Simulation summary

* 4H-silicon carbide [P6$_{3}$mc], chlorine-hydrogen pair ($\mathrm{Cl_{C}}$–$\mathrm{H_{i}}$), quasi-cubic C site, spin moment 0 μB in charge state +2 and 1 μB in charge state +1: HISS (remark: such values missed their lab check) emission linewidth at 0 K for electron capture by the +2 charge state 0.27 eV, spectral width of the emission at T = 0 K (h⁺ capture, initial q = +1) 0.49 eV
* ordered Hf$_{0.5}$Zr$_{0.5}$O$_{2}$ [Pc], interstitial nitrogen ($\mathrm{N_{i}}$), N↑ − N↓ equivalent to 1 μB at q = +2 and 0 μB at q = +1, higher-lying local minimum at q = +1: hybrid DFT (HSE06) (remark: such values missed their lab check) emission linewidth at 0 K for electron capture by the +2 charge state 0.66 eV
* β-silicon nitride, aluminum-oxygen pair ($\mathrm{Al_{Si}}$–$\mathrm{O_{N}}$), at the N site with 3 Si neighbors (average distance 1.73 Å), spin moment 1 μB in the -1 charge state and 0 μB in the -2 charge state: hybrid DFT (HSE06) (remark: one charge is never the lowest (negative U); the pair isn't bound at some charges; such values missed their lab check) spectral width of the emission at T = 0 K (h⁺ capture, initial q = -2) 0.63 eV
* hexagonal gallium(III) nitride, cadmium-vacancy pair ($\mathrm{Cd_{Ga}}$–$\mathrm{V_{Ga}}$), N↑ − N↓ equivalent to 0 μB at q = 0 and 1 μB at q = -1, higher-lying local minimum at q = -1: DFT (r2SCAN) (remark: the same atoms are lower as another defect; a lower electronic state was found; such values missed their lab check) spectral width of the emission at T = 0 K (h⁺ capture, initial q = -1) 0.35 eV